Calculated properties

Ge4SeTe3 (Cm), neutral Te interstitial, 24-atom cell, from the pure elements
functional: WC
remark: doubtful: it includes the strain energy of another functional's geometry
E_form: 2.08 eV